First-principles data

Zr$_{6}$MoAg(100) slab (C2/m, monoclinic), 9.3 Å thick film by r2SCAN => N(E) within ~0.2 eV of E$_{F}$ 0.964 states/eV per atom